barium hafnium molybdenum oxide Ba<sub>2</sub>HfMoO<sub>6</sub> [Fm-3m], Cs incorporated on the Ba sublattice, 1 in 8 by DFT (r2SCAN) => substitution energy 3.04 eV
L12 AuCu3 [Pm-3m] by WC => density of states within about 0.4 eV of the Fermi level 0.275 states/eV per atom
MnAl3, (100) film, about 9 Å thick, with In for the outermost Al by HISS (remark: doubtful) => work function 4.18 eV
magnesium cadmium zinc telluride MgCdZn<sub>2</sub>Te<sub>4</sub> [R3m], neutral Cd antisite on the Zn site (site 1 of 2), 32-atom cell, from the pure elements by MACE-MPA-0 (machine-learned potential) => formation energy -0.02 eV
Co<sub>3</sub>IrSb<sub>4</sub>P<sub>4</sub> [P1] by hybrid DFT (HSE06) => density 8.210 g/cm³, mean distance to the nearest neighbour 2.334 Å, lattice constant a 5.983 Å, lattice constant b 6.043 Å, lattice constant c 6.050 Å, mean distance from Ir to its 7 nearest neighbours 2.499 Å
intermetallic Ag<sub>2</sub>Zn<sub>8</sub>Ga [C2/m], (001) slab, 19.0 Å film by hybrid DFT (HSE06) => theoretical band gap 0.00 eV
lead manganese iodide PbMn<sub>2</sub>I<sub>6</sub> [C2/m], two-dimensional crystal, 2 layers by DFT (LDA) => largest spin moment on one atom 4.309 μB
Mo2Ru3Co2 [P3m1], Ni substituting for Co (site 4 of 4), 8.33% Ni by DFT (r2SCAN) => density of states within about 0.4 eV of the Fermi level 0.936 states/eV per atom, spin polarisation near the Fermi level -19.34 %, net spin moment of the cell 19.44 μB, largest spin moment on one atom 2.000 μB
YB<sub>2</sub>C<sub>2</sub> [I4/mcm], Ta incorporated on the Y sublattice, 1 in 8 by optB88-vdW => density of states within about 0.4 eV of the Fermi level 0.167 states/eV per atom
Pd2HoSi2 [#139] by DFT (PBEsol) => largest spin moment on one atom 3.574 μB; vs experimental value: ordered moment 7.7 μB (for Ho)
intermetallic VAl<sub>5</sub> [P6<sub>3</sub>22] by r²SCAN+D3(BJ) => net magnetic moment 0.13 μB/atom
TiSi<sub>3</sub>O<sub>8</sub> [Pmmm], neutral O vacancy defect (site 4 of 4), 36-atom cell, from the pure elements by MACE-MPA-0 (machine-learned potential) => formation energy 4.87 eV
intermetallic CrFe<sub>4</sub>Rh [F-43m], Au incorporated on the Rh sublattice, 1 in 4 by PBEsol+DMFT => largest lasting moment of a d shell in the paramagnet 1.614 μB, largest instantaneous moment of a d shell 2.732 μB
intermetallic Nb<sub>3</sub>MoWAl [Cm] by DFT (r2SCAN) => volume 16.9 Å³/atom
iridium gallium germanide IrGaGe<sub>2</sub> [Cmcm] by SevenNet-0 (machine-learned potential) => volume 17.1 Å³/atom
Au3Sn [Cmcm] by DFT (r2SCAN) => lattice constant a 3.679 Å, lattice constant b 10.75 Å, lattice constant c 8.247 Å, density 14.45 g/cm³, mean distance to the nearest neighbour 2.759 Å, mean distance from Au to its 8 nearest neighbours 2.898 Å
intermetallic Fe<sub>4</sub>ZnGa [C2/m], (010) slab, 6.0 Å film by PET-OMat-S (machine-learned potential) => surface energy 1.88 J/m2
intermetallic Hf<sub>3</sub>Cu<sub>2</sub>Al<sub>7</sub> [R-3m] by hybrid DFT (HSE06) => theoretical band gap 0.00 eV
titanium tantalum vanadium silicide TiTa<sub>2</sub>VSi<sub>8</sub> [C2], neutral Si vacancy defect (next to 2 Si, 4 Ta and 2 V), 36-atom cell by r²SCAN+rVV10 => density of states within about 0.4 eV of the Fermi level 0.374 states/eV per atom, spin polarisation near the Fermi level 4.31 %, net spin moment of the cell 1.416 μB, largest spin moment on one atom 0.574 μB
zirconium tantalum silicide Zr<sub>2</sub>TaSi<sub>2</sub> [P4/mbm], (100) slab, 6.8 Å film by r²SCAN+SOC => density of states within about 0.2 eV of the Fermi level 0.936 states/eV per atom
In2GeSTe2 [I4mm] by r²SCAN+SOC => density of states within about 0.2 eV of the Fermi level 0.438 states/eV per atom
intermetallic Rh<sub>4</sub>PtAl<sub>5</sub> [P4/mmm], (110) slab, 8.3 Å film by WC (remark: doubtful: it includes the strain energy of another functional's geometry) => surface energy 2.01 J/m2
intermetallic BaPdAg<sub>2</sub>Ga<sub>4</sub> [R-3m], (10-10) slab, 6.3 Å film by DFT (r2SCAN) => surface energy 0.81 J/m2
Ga2AsSb [P1] by DFT (r2SCAN) => lattice constant a 4.177 Å, lattice constant b 7.216 Å, lattice constant c 7.230 Å